First-principles data

GFN1-xTB (tight binding) gives GaAl4BP6 [P3m1] a lowest optical phonon at the zone centre (negative if imaginary) of 53.12 cm⁻¹. DFT (r2SCAN) gives MnNi2Li [Fm-3m] a lowest optical phonon at the zone centre (negative if imaginary) of 200.1 cm⁻¹. PET-OMat-S (machine-learned potential) gives tetragonal intermetallic NbPt₆Sn [P4/mmm, No. 123] a lowest optical phonon at the zone centre (negative if imaginary) of 55.75 cm⁻¹. DFT (PBEsol) predicts that a 2D sheet of plutonium iodide (PuI₃) has a lowest optical phonon at the zone centre (negative if imaginary) of 35.91 cm⁻¹. HISS gives hexagonal manganese aluminum silicide (MnAl₆Si₂) [P6̄2m, No. 189] a lowest optical phonon at the zone centre (negative if imaginary) of 146.8 cm⁻¹. PET-OMAD-S (machine-learned potential) predicts that monoclinic intermetallic Mg₂Sc₂Pd₃Pt₉ [Cm, No. 8] (ordering with Cm symmetry, 42% of pairs unlike) has a lowest optical phonon at the zone centre (negative if imaginary) of 85.04 cm⁻¹. MACE-MPA-0 (machine-learned potential) predicts that V3InN [Cmcm] has a lowest optical phonon at the zone centre (negative if imaginary) of 72.00 cm⁻¹. PET-OMat-S (machine-learned potential) gives Mg3RuAu2 [P4/mmm] a lowest optical phonon at the zone centre (negative if imaginary) of 65.93 cm⁻¹.